DFT results

With PBEsol, we obtain for Ga substituting for Al (site 3 of 4) in Ti5Mo3Al4N4 in P3m1 (8.33% Ga) a density of states within about 0.4 eV of the Fermi level of 0.535 states/eV per atom.
With r2SCAN+D3(BJ)-ATM, we obtain for the (101) surface of Rh5Zn in P4/mmm (7.8 Å film) a density of states within about 0.2 eV of the Fermi level of 1.326 states/eV per atom.
With HSE06, we obtain for the point defect La_Ca in Sr5Ca2 in #12 (1 in every 8 substituted) a density of states within about 0.4 eV of the Fermi level of 1.055 states/eV per atom.
Calculations on a (010) film of Ta2NbP (about 14 Å thick (on the ordered crystal's own axes)) with PBEsol yield a density of states within about 0.2 eV of the Fermi level of 0.697 states/eV per atom.
With GAM, we obtain for a substitutional vanadium impurity at the Cr site in CrMnRh6 in #123 (1 in every 4 substituted) a density of states within about 0.4 eV of the Fermi level of 1.110 states/eV per atom, a spin polarisation near the Fermi level of 25.82 %, a net spin moment of the cell of 16.36 μB and a largest spin moment on one atom of 3.581 μB.
Calculations on ordered Zn0.5Cd0.25Hg0.25Te0.5Se0.5 in #5 with Stillinger-Weber (force field) yield a volume of 28.0 Å³/atom.
Calculations on an Au4Cu(1 0 0) slab in #87 (film thickness 12.8 Å) with HSE06 yield a work function of 4.87 eV.
With r2SCAN, we obtain for LaMoCuAl5 in #5 a density of states within about 0.4 eV of the Fermi level of 0.468 states/eV per atom.